Formula	Symmetry	Functional	Hole mass (harmonic mean over directions) [m_e]
Ag1 Cd2 In1 S4	I$\bar{4}$2m	DFT-r2SCAN	0.391